Calculated properties

## L21 MnCo2Si
DFT (LDA) results
DOS within ~0.2 eV of EF: 0.347 states/eV per atom
mean Fermi velocity ⟨vF⟩: 4.602 10⁵ m/s
spin polarisation of the electronic states near the Fermi level: 63.58 %
maximum spin magnetic moment on a single atom: 2.751 Bohr magnetons
experiment: ordered moment 3.6 μB (L21, for Mn)

## PdPtGe in P63mc, -2.4% biaxial strain in the (0001) plane
DFT (r2SCAN) results
DOS within ~0.2 eV of EF: 0.290 states/eV per atom
energy relative to the unstrained structure: 11.54 meV per atom
⟨σ∥⟩ (tension positive): -4.864 GPa

## L12 TaCo3 in Pm-3m, [001]–[110] shear strain: +1.5%
DFT (r2SCAN) results
DOS within ~0.2 eV of EF: 0.718 states/eV per atom
mean Fermi velocity ⟨vF⟩: 2.931 10⁵ m/s
energy relative to the unstrained structure: 1.566 meV per atom
shear component of the stress tensor: 2.846 GPa

## orthorhombic AgCu2 in Cmcm, [100]–[010] shear strain: +3%
DFT (r2SCAN) results
DOS within ~0.2 eV of EF: 0.291 states/eV per atom
energy relative to the unstrained structure: 2.295 meV per atom
shear component of the stress tensor: 1.793 GPa

## monoclinic SrCd2Sn2 in P2_1/m
hybrid DFT (HSE06) results
DOS within ~0.2 eV of EF: 0.165 states/eV per atom

## tetragonal LaCdIn2Al4 in P4/mmm, -1.5% uniaxial deformation along [110]
DFT (r2SCAN) results
DOS within ~0.2 eV of EF: 0.321 states/eV per atom
energy relative to the unstrained structure: 0.771 meV per atom
uniaxial normal stress (compression negative): -0.739 GPa

## monoclinic PdCo2Sn4 in C2/m
HISS results
DOS within ~0.2 eV of EF: 0.337 states/eV per atom

## rhombohedral BaPtGe2 in R-3m
optB88-vdW results
DOS within ~0.2 eV of EF: 0.384 states/eV per atom
mean Fermi velocity ⟨vF⟩: 5.780 10⁵ m/s

## tetragonal MoPdNi2Ge2 in P4mm, [110]–[001] shear strain: +1.8%
revTPSS results
DOS within ~0.2 eV of EF: 0.843 states/eV per atom

## trigonal Sc2MnRh3 in P-3m1
DFT (r2SCAN) results
DOS within ~0.2 eV of EF: 0.268 states/eV per atom
spin polarisation of the electronic states near the Fermi level: 3.81 %
maximum spin magnetic moment on a single atom: 4.036 Bohr magnetons

## orthorhombic Ta3Pd in Cmmm, pressure: 4 GPa
rev-vdW-DF2 results
DOS within ~0.2 eV of EF: 0.943 states/eV per atom
mean Fermi velocity ⟨vF⟩: 4.059 10⁵ m/s

## rhombohedral Sc4Ag2LiAl in R-3m
DFT (r2SCAN) results
DOS within ~0.2 eV of EF: 0.856 states/eV per atom
modulus of rigidity (Hill average): 33.79 GPa
VRH Young's modulus: 87.54 GPa
elastic stiffness coefficient c11: 131.0 GPa
elastic stiffness coefficient c12: 49.70 GPa
elastic stiffness coefficient c13: 36.10 GPa

## orthorhombic Ba2AgAuIn in Imm2
vdW-DF2 results
remark: doubtful: it relaxed to a cell whose proportions differ from the given one's by over 8%
DOS within ~0.2 eV of EF: 0.792 states/eV per atom

## tetragonal Au2In4Sn in I4mm
DFT (r2SCAN) results
DOS within ~0.2 eV of EF: 0.413 states/eV per atom

## TaTiCo3Cu in R3m
DFT (r2SCAN) results
remark: doubtful: the cells may be in different spin or electronic states, so their differences needn't come from the stated change
DOS within ~0.2 eV of EF: 1.130 states/eV per atom

## tetragonal bismuth oxytelluride in I4/mmm, +2.4% biaxial strain in (100), no Poisson relaxation
DFT-PBEsol results
DOS within ~0.2 eV of EF: 0.065 states/eV per atom
energy relative to the unstrained structure: 10.80 meV per atom
⟨σ∥⟩ (tension positive): 3.686 GPa